Simulation summary

RuCoNi (space group P3m1) was studied in r²SCAN, where its net moment equals 0.92 μB/atom.
Within GGA-PBEsol, the (11-20) surface of CoAl (space group R-3m) (8.0 Å film) is found to have a density of states within about 0.2 eV of the Fermi level of 0.922 states/eV per atom, a spin polarisation near the Fermi level of -43.84 % and a largest spin moment on one atom of 1.080 μB.